First-principles data

Ge2SSe, 2D form, -1% equibiaxial in-plane strain by DFT (r2SCAN) (remark: doubtful: it relaxed to a cell whose proportions differ from the given one's by over 8%) → ΔE vs. the undeformed cell 1.381 meV/atom, mean in-plane stress (σ_xx + σ_yy)/2 (negative in compression) -0.528 N/m
trigonal magnesium zinc oxide MgZnO2 (space group P3m1), +0.75% (11-20) biaxial strain by rigid-ion Morse (force field) → ΔE vs. the undeformed cell 0.578 meV/atom, average in-plane stress (tensile positive) 1.063 GPa
orthorhombic Cd3SSeTe (space group Imm2), +1% (001) biaxial strain by PET-OMAD-S (machine-learned potential) → ΔE vs. the undeformed cell 0.843 meV/atom, average in-plane stress (tensile positive) 0.475 GPa
TiPtSi (space group Pnma), -1.5% biaxial strain in the (001) plane by PET-MAD-S 1.6 (machine-learned potential) → ΔE vs. the undeformed cell 6.224 meV/atom, average in-plane stress (tensile positive) -4.588 GPa
orthorhombic Cd2S2SeZn (space group Imm2), -2.4% (010) biaxial strain by Stillinger-Weber (force field) → ΔE vs. the undeformed cell 12.26 meV/atom, average in-plane stress (tensile positive) -3.423 GPa
rhombohedral tantalum niobium carbide TaNbC2 (space group R-3m), biaxially strained by -1.5% in the (0001) plane, cell otherwise fixed by PET-OMat-S (machine-learned potential) → ΔE vs. the undeformed cell 11.54 meV/atom, average in-plane stress (tensile positive) -11.34 GPa
monoclinic tin germanide SnGe5 (space group C2/m), -0.5% (001) biaxial strain by DFT (LDA) → ΔE vs. the undeformed cell 0.506 meV/atom, average in-plane stress (tensile positive) -0.696 GPa
orthorhombic potassium sulfide K2S3 (space group Cmc2_1), biaxially strained by +3% in the (001) plane, cell otherwise fixed by PET-OMAD-S (machine-learned potential) → ΔE vs. the undeformed cell 5.814 meV/atom, average in-plane stress (tensile positive) 1.121 GPa
ZrTiN2 (space group P4/mmm), +2.25% biaxial strain in the (100) plane, other dimensions held by MACE-MPA-0 (machine-learned potential) → ΔE vs. the undeformed cell 19.60 meV/atom, average in-plane stress (tensile positive) 12.03 GPa
monoclinic Pb2SSe (space group P2_1/m), uniaxial [001] strain of -2.4% by MACE-MPA-0 (machine-learned potential) → ΔE vs. the undeformed cell 2.020 meV/atom, stress along the uniaxial loading direction (positive for tension) -0.908 GPa
BaTiO3 (space group Amm2), -1% biaxial strain in the (100) plane by rigid-ion Morse (force field) (remark: doubtful) → ΔE vs. the undeformed cell 1.708 meV/atom, average in-plane stress (tensile positive) -2.186 GPa
monoclinic tungsten molybdenum silicide W2MoSi6 (space group C2/m), uniaxial [001] strain of -1.2% by SevenNet-l3i5 (machine-learned potential) → ΔE vs. the undeformed cell 0.763 meV/atom, stress along the uniaxial loading direction (positive for tension) -1.453 GPa